DFT results

When Ca3Cr2O7 [Cmc21] is calculated with r2SCAN+U, the largest atomic moment is 1.62 μB, the magnetisation is 0.00 T and the lead of parallel spins over the best other order is -26 meV per magnetic atom.
We ran DFT-r2SCAN on Ti2AuGa [Cmcm] and found that its largest atomic moment is 1.01 μB, its magnetisation is 0.00 T, its size of the spin polarisation at Fermi level is 0.00 % and its lead of parallel spins over the best other order is -13 meV per magnetic atom.
We ran r2SCAN+U on RaLaV2O6 [P4/nmm] and found that its largest atomic moment is 1.40 μB, its magnetisation is 0.00 T and its lead of parallel spins over the best other order is -7 meV per magnetic atom.
We ran DFT-r2SCAN on Y6MnTe2 [P-62m] and found that its largest atomic moment is 3.65 μB, its magnetisation is 0.03 T, its size of the spin polarisation at Fermi level is 19 % and its lead of parallel spins over the best other order is 43 meV per magnetic atom.
When Cs2NiO3 [Cmcm] is calculated with DFT-r2SCAN, the largest atomic moment is 1.97 μB, the magnetisation is 0.00 T and the lead of parallel spins over the best other order is -1 meV per magnetic atom.
We ran DFT-r2SCAN on Cd4MnFe4Al6S20 [R-3m] (remark: the magnetic order is undecided) and found that its largest atomic moment is 3.88 μB, its magnetisation is 0.09 T and its lead of parallel spins over the best other order is -163 meV per magnetic atom.
We ran r2SCAN+U on NiIr2O5 [Pmn21] and found that its largest atomic moment is 1.68 μB, its magnetisation is 0.00 T, its size of the spin polarisation at Fermi level is 0.00 % and its lead of parallel spins over the best other order is -79 meV per magnetic atom.
When Zr2CuSi [P21/m] is calculated with DFT-r2SCAN (remark: the magnetic order is undecided), the largest atomic moment is 0.12 μB, the magnetisation is 0.06 T, the size of the spin polarisation at Fermi level is 3 % and the lead of parallel spins over the best other order is 4 meV per magnetic atom.
We ran r2SCAN+rVV10 on Mn2Sc2S5 [C2/m] and found that its largest atomic moment is 4.04 μB, its magnetisation is 0.00 T and its lead of parallel spins over the best other order is -170 meV per magnetic atom.
When Cu3GaO3 [P1] is calculated with DFT-r2SCAN, the largest atomic moment is 0.58 μB, the magnetisation is 0.00 T and the size of the spin polarisation at Fermi level is 0.00 %.
We ran DFT-r2SCAN on double perovskite Ca2CrOsO6 and found that its largest atomic moment is 2.24 μB, its magnetisation is 0.00 T and its lead of parallel spins over the best other order is -173 meV per magnetic atom.
We ran DFT-r2SCAN on TaFeAl2 [Pnma] and found that its largest atomic moment is 2.02 μB, its magnetisation is 0.00 T, its size of the spin polarisation at Fermi level is 0.00 % and its lead of parallel spins over the best other order is -29 meV per magnetic atom.